[r2SCAN] cubic Ba4Be4Si19 [P-43n, #218]: bulk elastic modulus = 77 GPa
[r2SCAN] triclinic Ta21Os8C18 [P-1, #2], no spin: bulk elastic modulus = 333 GPa
[r2SCAN] tetragonal SrCa2Fe2O5Cl2 [I4/mmm, #139]: bulk elastic modulus = 72 GPa
[r2SCAN+U+rVV10] V2O5 [P21/m]: bulk elastic modulus = 53 GPa; vs experiment: V2O5 (Pmmn): bulk modulus = 50 GPa
[r2SCAN] SrCuO3 [Pm-3m]: bulk elastic modulus = 150 GPa
[r2SCAN] V3Mn4Ga [R-3m]: bulk elastic modulus = 86 GPa
[r2SCAN] cubic TaW2 [Fd-3m, #227]: bulk elastic modulus = 271 GPa
[r2SCAN+U] tetragonal BaLaMn2O5 [P4/nmm, #129]: bulk elastic modulus = 127 GPa
[r2SCAN+U+rVV10] tetragonal CuCr2O6 [P42/mnm, #136]: bulk elastic modulus = 218 GPa
[r2SCAN+rVV10] monoclinic RhBi2 [P21/c, #14]: bulk elastic modulus = 98 GPa
[r2SCAN] rhombohedral CuBeSCl [R3m, #160]: bulk elastic modulus = 77 GPa
[r2SCAN] cubic Ti6V9Al [Pm-3m, #221]: bulk elastic modulus = 124 GPa
[r2SCAN] orthorhombic MgVSiO4 [Pnma, #62]: bulk elastic modulus = 137 GPa
[r2SCAN] TiFeGe [P-62m]: bulk elastic modulus = 144 GPa
[r2SCAN] orthorhombic Re2Ru3Os2Ir5 [Amm2, #38]: bulk elastic modulus = 387 GPa
[r2SCAN] Cs4PH2I3 [Fmm2]: bulk elastic modulus = 12 GPa